First-principles data

PET-OMat-S (machine-learned potential) predicts that Cd3Hg3S2Se4 in P3m1 has an elastic constant C44 of 13.22 GPa, a Poisson's ratio (Voigt–Reuss–Hill average) of 0.352, a v_L (polycrystal) of 3.230 km/s, an aggregate shear-wave velocity V_S of 1.545 km/s and a θ_D from the mean sound velocity of 168.2 K.